With HSE06-D3(BJ)//r2SCAN+rVV10, we obtain for the etch step (*Si)SiBr3 + Br(g) → *Si• + SiBr4(g) (Br• breaking the last Si-Si back bond; once the site has reacted with 2 HBr) on Si(100)-(2×1), with one H on each dimer atom (1.18 nm² cell) (remark: not checked against measurements; the path was followed in a higher electronic state) an E_des(product) of 0.64 eV.
Calculations on the etch step *Zn + *SH + HCl(g) → *Zn-Cl + H2S(g) (HCl turning SH into H2S) on zinc-blende ZnS (110) carrying a H2S per top Zn, a third of them as dissociated SH and H (1.22 nm² supercell) with rev-vdW-DF2//r2SCAN+rVV10 (remark: not checked against measurements; includes a rearrangement after desorption; the product is barely a minimum; the reference surface relaxed to a lower form) yield an E_des(product) of -0.42 eV.
With HSE06-D3(BJ)//r2SCAN+rVV10 with a ωB97M-V cluster correction, we obtain for the etch step (*NH)Si(CH3)3 + H2O(g) → *NH2 + Si(CH3)3(OH)(g) (H2O breaking the last Si-N back bond) on α-cristobalite SiO2(101) at a single-silanol coverage of 4.9 groups/nm² (cell area 1.63 nm²) (remark: not checked against measurements; a better way to the gas may need less) an E_des of the gaseous product of 0.67 eV.
Calculations on the etch step (*Ge)2(*GeH)Si(OH) + HF(g) + HF(g) → (*Ge)(*GeH)SiF(OH) + *GeH + HF(g) (HF breaking the Si-Ge back bond, with a second HF as the proton's relay) on Si0.5Ge0.5(100), with OH on each dimer's Si and H on its Ge, on alternate sides of the row (at the Si that starts bonded to O at 1.66, Ge at 2.39, Ge at 2.39 and Ge at 2.46 Å, whose 2.39 Å bond breaks, 1.22 nm² cell) with HSE06-D3(BJ)//r2SCAN+rVV10 (remark: not checked against measurements; a better way to the gas may need less; one random arrangement of the alloy) yield an E_des of the gaseous product of 0.30 eV.
With r2SCAN+rVV10, we obtain for the etch step *AsH2 + *AsH → *As + AsH3(g) (AsH3 forming from AsH2 and a neighbouring AsH; once the site has reacted with 3 HCl) on bare (110) surface of GaAs (cell area 1.35 nm²) (remark: not checked against measurements; a better way to the gas may need less; the product's form varies between like surfaces) an E_des of the gaseous product of 0.83 eV.
With r2SCAN+rVV10, we obtain for the reaction N-H* + Sn(tBu)(NMe2)3 → N-Sn(tBu)(NMe2)2* + HNMe2 (first ligand exchange) on (0001) face of β-Si3N4 bearing 6.0 NH2 and 6.0 NH per 100 Å² (cell area 1.50 nm²) (remark: not checked against measurements; includes a rearrangement after desorption) a ΔE_des (gaseous product) of -0.63 eV.
With r2SCAN+rVV10, we obtain for the etch step *Zn + *OH + HF(g) → *Zn-F + H2O(g) (HF turning OH into H2O, with its F going to Zn) on amorphous InGaZnO4 with a surface OH concentration of 6.9 × 10¹⁴ cm⁻² (1.16 nm² supercell) (remark: not checked against measurements; a better way to the gas may need less; one patch of a glass that a learned potential made; the surface is metastable, as it has a lower form) an E_des(product) of 1.57 eV.